DFT results

formula  space group  system  method  softest optical mode frequency at q = 0 (negative if unstable) [1/cm]
monoclinic AlCuSe2  Pm, no. 6  at 0.5 GPa  PET-OMAD-S+D3(BJ) (machine-learned potential)  72.93
ZrNi2Si2  I4/mmm  -  PET-OMat-S (machine-learned potential)  162.1